{"compound": "melt-quenched amorphous InGaZnO4 (quench rate 3 K/ps)", "system": "Ga atom (with a share of the trapped electrons; neighbours O at 1.84, 1.87 and 1.89 Å; nearest metal In at 2.82 Å; 1.68 Å from the defect) at an O vacancy (charge 0; the missing O was bonded to 1 In and 2 Ga; nearest metals Ga at 1.7 Å, In at 1.9 Å, Ga at 2.4 Å, In at 3.3 Å and Ga at 3.4 Å)", "method": "r2SCAN", "remark": "a learned potential made the glass", "gain of s electrons in the atom's sphere (relative to the same atom without the defect)": 0.07}